Computed values

Be3Al2Si5C8 (R3m) / HSE06 / calculated least direct gap 2.87 eV